Calculated properties

B3 Mo1 Ta1 (space group Cmcm) by r2SCAN meta-GGA -> electrons per atom (filled shells, Ta 5d) 3.9, band centre from the Fermi level (filled shells, Ta 5d) -4.94 eV, electrons per atom (filled shells, Mo 4d) 5.2, band centre from the Fermi level (filled shells, Mo 4d) -3.77 eV, electrons per atom (filled shells, B 2p) 2.5, band centre from the Fermi level (filled shells, B 2p) -6.20 eV